Computed values

Compound & Symmetry & Theory & Tc for a Coulomb pseudopotential of 0.10 with 4f moments neglected [K] & Tc for a Coulomb pseudopotential of 0.16 with 4f moments neglected [K] \\
\hline
DyIr₂Si₂ (dysprosium iridium silicide) & I4/mmm & r2SCAN & 0.33 & 0.00 \\
intermetallic Tm₂Ni₂Sn & P4/mbm & r2SCAN & 0.42 & 0.00 \\
Nd₂RhSi₃ (neodymium rhodium silicide) & P6/mmm & r2SCAN & 1.8 & 0.46 \\
ErRh₂Si₂ (erbium rhodium silicide) & I4/mmm & r2SCAN & 0.30 & 0.00 \\
Er₂Rh₃Si (erbium rhodium silicide) & R-3m & r2SCAN & 1.5 & 0.42 \\
intermetallic Sm₃Rh₂ & R-3 & r2SCAN & 1.3 & 0.45 \\
intermetallic ErBe₁₃ & Fm-3c & r2SCAN & 0.44 & 0.00 \\
ErPdIn & P-62m & r2SCAN & 3.5 & 1.8 \\